Simulation summary

ring cleavage of surface-bound cyclo[C(CH3)(NCH3)N(CH3)SiH] to give the open-chain species SiHC(CH3)(NCH3)2* on Ni(111) was studied in rev-vdW-DF2 (remark: not checked against measurements), where its reaction energy at infinite separation of the adsorbed species equals 0.71 eV.

Within DFT-r2SCAN, an H atom (neighbours Zn at 1.75 Å (which has 3 O), In at 1.88 Å (4 O); nearest O at 2.65 and 2.68 Å) at an O vacancy holding one H (charge 0; as H on metal; the missing O was bonded to 2 In and 1 Zn; nearest metals In at 2.0 Å, Zn at 2.1 Å, In at 2.6 Å, Ga at 3.2 Å and Ga at 3.3 Å) in non-crystalline InGaZnO4 formed by cooling at 270 kelvin per picosecond (remark: a learned potential made the glass; it may ionize in a larger cell; this form is never the stable one in HSE06) is found to have an integrated s spin density within the atom's PAW sphere of 0.003 electrons.

Within DFT-HSE06, Ca on Al's site next to Li on Al's site in wurtzite AlN (P63mc) (charge -2, spin 1/2, about Cs symmetry, nucleus: Al with 4 N at 1.83 to 1.90 Å, 1.83 Å from the atom with the most spin, mean of 2 alike) (remark: the isotropic part lacks core polarization) is found to have a ²⁷Al Fermi contact coupling A_iso of -30.5 MHz and a b(²⁷Al) = (A_∥ − A_iso)/2 of 0.85 MHz.

Within RPBE//r²SCAN+rVV10, the ligand transfer F* + SiCl2(CH3)2 → Cl* + SiFCl(CH3)2, which hands Cl to a top Sc atom (originally bonded to 6 F) on hexacoordinate site on the (100) face of ScF3 (1.62 nm² cell) (remark: not checked against measurements) is found to have a reactant adsorption energy before reaction (negative means binding) of 0.06 eV.

The removal of one surface atom as SiF4(g) on Si(111) slab with F surface coverage of 11.7 atoms per square nanometre, built from the bare (2×2) surface with adatoms and rest atoms (1.53 nm² cell) was studied in rev-vdW-DF2//r²SCAN+rVV10 (remark: not checked against measurements; a rebuilt layer, which a real surface needn't reach; an upper bound), where its E_rem, lowest value among the sites found, any ligands sourced from the surface equals 1.91 eV.

Within PBEsol on HSE06 geometries, the Ti–F complex (Ti_Hf–F_i) in monoclinic HfO2 (charge -2, spin 1/2, about C1 symmetry, nucleus: Hf with 7 O at 2.01 to 2.32 Å, 3.72 Å from the atom with the most spin) (remark: hardly checked against measurements for such a metal; the isotropic part lacks core polarization) is found to have an isotropic component of the ¹⁷⁷Hf hyperfine tensor of 14.6 MHz and an axial part (A∥ − A_iso)/2 of the ¹⁷⁷Hf hyperfine tensor of 0.71 MHz.

Within DFT-PBEsol, an isolated Mg adatom at a close-packed step edge of Ta(110) is found to have a minimum Ta distance at the step's foot of 2.84 angstrom, a Bader charge at the foot of the step of 1.09 e and an absolute value of the Hirshfeld magnetic moment at the step's foot of 0.00 μ_B.

Within optB86b-vdW, a bilayer of GaSe-type GaInS2 (S-In-Ga-S from the bottom) on HfSe2 sliding from AbC AccA to AbC BaaB stacking (sites lettered from the bottom, anions in capitals, strained to a common lattice) (remark: not checked against measurements; sensitive to the choice of valence shells) is found to have an interlayer binding energy (in AbC AccA stacking) of 20.71 meV/Å², a sliding barrier out of AbC AccA stacking of 20.84 meV per unit cell, a sliding barrier normalized by interface area, starting from AbC AccA stacking of 1.733 meV/Å^2, a sliding barrier height leaving AbC BaaB stacking of 8.09 meV per unit cell and a critical interlayer shear stress to slide out of AbC AccA stacking of 355 MPa.